harmonic transition-state theory on r2SCAN+rVV10//rev-vdW-DF2 gives the reaction Mo(acac)3* + H* → Mo(acac)2* + Hacac* on Mo(110) (Hacac: acetylacetone (enol), acac: acetylacetonate) (remark: the same calculation in rev-vdW-DF2 missed its lab check on barriers; the saddle is only one stage's, and another may be higher; a much lower path may exist; DFT didn't follow the whole path) a log₁₀(k_1/s⁻¹), forward step, per site with θ = 1 for each adsorbed reactant, T = 200 °C of -12.6, a log₁₀(k_1/s⁻¹), forward step, per site with θ = 1 for each adsorbed reactant, T = 300 °C of -7.9, a log₁₀(k_1/s⁻¹), forward step, per site with θ = 1 for each adsorbed reactant, T = 400 °C of -4.5 and a log10 of the reverse rate constant in s⁻¹ at 300 °C, per site at unit coverages of -4.9.
harmonic transition-state theory on rev-vdW-DF2 predicts that the reaction Ru(tmm)(CO)3* + O* → Ru(CO)3* + CH2C(CH2)CH2O* on Ru(0001) precovered with 10.1 O per nm² (1.59 nm² cell, tmm: trimethylenemethane) (remark: this method missed its lab check on clean surfaces' barriers; the barrier may be far too high, as the path may not begin at the reactant's lowest pose; the barrier may be too low, as DFT didn't follow the whole path; DFT didn't follow the whole path; may be too fast, as any rise to the separated fragments isn't counted) has a log₁₀(k_1/s⁻¹), forward step, per site with θ = 1 for each adsorbed reactant, T = 200 °C of -11.1, a log₁₀(k_1/s⁻¹), forward step, per site with θ = 1 for each adsorbed reactant, T = 300 °C of -6.9 and a log₁₀(k_1/s⁻¹), forward step, per site with θ = 1 for each adsorbed reactant, T = 400 °C of -3.9.
harmonic transition-state theory on rev-vdW-DF2 predicts that the reaction cyclo[CCCH2CH2CHCHCH2CH]* → cyclo[CCCH2CHCHCHCH2CH]* + H* on Rh(211) (remark: this method missed its lab check on barriers) has a log10 of the forward rate constant in s⁻¹ at 200 °C of 7.3, a log10 of the forward rate constant in s⁻¹ at 300 °C of 8.3, a log10 of the forward rate constant in s⁻¹ at 400 °C of 9.0 and a log10 of the reverse rate constant in s⁻¹ at 300 °C, per site at unit coverages of 6.2.
harmonic transition-state theory on RPBE//rev-vdW-DF2 predicts that the Ir(C2H4)2* fragmentation step giving Ir(C2H4)* + C2H4* on an Ir(211) slab has a log10 of the forward rate constant in s⁻¹ at 200 °C of 11.2, a log10 of the forward rate constant in s⁻¹ at 300 °C of 11.5, a log10 of the forward rate constant in s⁻¹ at 400 °C of 11.7 and a log10 of the reverse rate constant in s⁻¹ at 300 °C, per site at unit coverages of 3.0.